DFT results

1. FrBiBr6 (R-3), +1.5% biaxial strain in the (11-20) plane: r2SCAN volume per atom 38 Å³/atom
2. ScCaLiF6 (P3, no. 143): HSE06 lowest ω_opt(Γ) (< 0 if imaginary) 105.7 cm^-1